Simulation summary

HSE06 on r2SCAN geometries predicts that an In atom (with a share of the trapped electrons; neighbours O at 2.13, 2.19, 2.20, 2.27 and 2.37 Å; nearest metal In at 2.87 Å; 1.84 Å from the defect) at an O vacancy with one H 2.6 Å away (charge -1; as H on metal; the missing O was bonded to 3 In; the metals nearest to the vacant site are In at 1.7 Å, In at 1.8 Å, In at 2.3 Å, In at 3.1 Å and Ga at 3.4 Å) in a-InGaZnO (In:Ga:Zn = 2:1:1) (remark: such values missed their lab check, which had only other elements; a learned potential made the glass; it may ionize in a larger cell; metals trap two of the electrons, and in HSE06 such forms are almost never as stable as charge +1) has a C_Q(¹¹⁵In) of -245 MHz and an EFG asymmetry parameter η of 0.71. r²SCAN predicts that an In atom (bonded to 6 O; 3.99 Å from the defect) at an O vacancy (charge 0; the missing O was bonded to 3 In and 1 Ga; nearest metals In at 2.0 Å, In at 2.1 Å, In at 2.1 Å, Ga at 2.3 Å and Ga at 4.0 Å) in amorphous In-Ga oxide (In:Ga = 2:1) (remark: such values missed their lab check, which had only other elements; a learned potential made the glass; it may ionize in a larger cell) has a C_Q(¹¹⁵In) of 204 MHz and an EFG asymmetry parameter η of 0.33. LAK on r2SCAN geometries gives an In atom (bonded to 5 O; 3.69 Å from the defect) at an O vacancy (charge 0; the missing O was bonded to 3 In and 1 Ga; nearest metals Ga at 1.7 Å, In at 1.9 Å, In at 2.4 Å, In at 2.9 Å and In at 3.5 Å) in a-InGaZnO (In:Ga:Zn = 10:1:1) (remark: such values missed their lab check, which had only other elements; a learned potential made the glass) a C_Q(¹¹⁵In) of 159 MHz. LAK on r2SCAN geometries gives an In atom (bonded to 6 O; 3.49 Å from the defect) at interstitial H (charge -1; as H on metal; nearest metals Zn at 1.6 Å, Zn at 1.7 Å, Zn at 2.8 Å, Zn at 2.8 Å and Ga at 3.0 Å) in a-InGaZnO (In:Ga:Zn = 2:1:3) (remark: such values missed their lab check, which had only other elements; a learned potential made the glass; usually not the lowest form at this charge; the sign means little, as η is near 1) a C_Q(¹¹⁵In) of -209 MHz. HSE06 on r2SCAN geometries predicts that an In atom (neighbours O at 2.05, 2.13, 2.21 and 2.33 Å; H at 1.79 Å; nearest metal In at 3.14 Å; 1.79 Å from the defect) at interstitial H (charge -1; as H on metal; nearest metals In at 1.8 Å, Ga at 2.1 Å, In at 2.7 Å, In at 2.9 Å and In at 3.3 Å) in amorphous In-Ga oxide (In:Ga = 3:1) (remark: such values missed their lab check, which had only other elements; a learned potential made the glass; usually not the lowest form at this charge; the sign means little, as η is near 1) has a C_Q(¹¹⁵In) of 390 MHz and an EFG asymmetry parameter η of 0.98. HSE06 on r2SCAN geometries predicts that an In atom (bonded to 5 O; to 6 O without the defect; 2.56 Å from the defect) at an O vacancy holding one H (charge +1; as H on metal; the missing O was bonded to 3 In and 1 Zn; nearest metals In at 2.1 Å, In at 2.2 Å, In at 2.6 Å, Zn at 3.3 Å and In at 3.4 Å) in amorphous indium-zinc oxide (5:1 In:Zn) (remark: such values missed their lab check, which had only other elements; a learned potential made the glass) has a C_Q(¹¹⁵In) of -329 MHz. HSE06 on r2SCAN geometries predicts that an In atom (bonded to 5 O and 1 H; to 5 O without the defect; 1.99 Å from the defect) at interstitial H (charge -1; as H on metal; nearest metals Ga at 1.9 Å, Ga at 2.0 Å, In at 2.0 Å, Zn at 2.6 Å and In at 3.3 Å) in a-InGaZnO (In:Ga:Zn = 2:3:1) (remark: such values missed their lab check, which had only other elements; a learned potential made the glass; usually not the lowest form at this charge) has a C_Q(¹¹⁵In) of -126 MHz. r2SCAN with semicore states gives an In atom (bonded to 5 O at 2.07 to 2.26 Å) in a-InGaZnO (In:Ga:Zn = 2:1:2) (defect-free, quenched sample 7) (remark: such values missed their lab check, which had only other elements; a learned potential made the glass) a C_Q(¹¹⁵In) of 408 MHz. LAK on r2SCAN geometries predicts that an In atom (bonded to 6 O at 2.12 to 2.34 Å) in amorphous In-Zn oxide (In:Zn = 1:2) (defect-free, quenched sample 6) (remark: such values missed their lab check, which had only other elements; a learned potential made the glass; the sign means little, as η is near 1) has a C_Q(¹¹⁵In) of -103 MHz. LAK on r2SCAN geometries predicts that an In atom (bonded to 5 O; 3.39 Å from the defect) at an O vacancy holding one H (charge -1; as H on metal; the missing O was bonded to 3 In; nearest metals In at 1.7 Å, In at 1.9 Å, In at 2.2 Å, In at 3.3 Å and In at 3.7 Å) in In₂O₃ in the amorphous state (remark: such values missed their lab check, which had only other elements; a learned potential made the glass; the structure isn't a minimum in HSE06; it may ionize in a larger cell; metals trap two of the electrons, and in HSE06 such forms are almost never as stable as charge +1; the sign means little, as η is near 1) has a C_Q(¹¹⁵In) of -78 MHz. LAK on r2SCAN geometries predicts that an In atom (bonded to 6 O; to 5 O without the defect; 2.69 Å from the defect) at an O vacancy holding two H (charge +2; as one H on metal and a hydroxyl; the missing O was bonded to 3 In and 1 Zn; nearest metals In at 2.1 Å, In at 2.1 Å, In at 2.6 Å, Zn at 2.9 Å and In at 3.2 Å) in amorphous indium-zinc oxide (2:1 In:Zn) (remark: such values missed their lab check, which had only other elements; a learned potential made the glass) has a C_Q(¹¹⁵In) of 288 MHz. HSE06 on r2SCAN geometries predicts that an In atom (with a share of the trapped electrons; neighbours O at 2.12, 2.18, 2.25 and 2.41 Å; nearest metal In at 2.84 Å; 1.97 Å from the defect) at an O vacancy with one H 2.5 Å away (charge -1; as H on metal; the missing O was bonded to 4 In; the metals nearest to the vacant site are In at 1.9 Å, In at 2.0 Å, In at 2.5 Å, In at 2.7 Å and Ga at 3.6 Å) in low-density a-InGaZnO₄ (ρ = 5.53 g/cm³) (remark: such values missed their lab check, which had only other elements; a learned potential made the glass; metals trap two of the electrons, and in HSE06 such forms are almost never as stable as charge +1; includes a lasting rearrangement of the glass) has a C_Q(¹¹⁵In) of -279 MHz and an EFG asymmetry parameter η of 0.86.